[PBE] Sc2CoNbO6 (C2/m): Nb-site bond length averaged over the 6 nearest neighbours = 2.011 angstrom
[PBEsol] Nb3VO8 (C2/m): Nb-site bond length averaged over the 6 nearest neighbours = 2.018 angstrom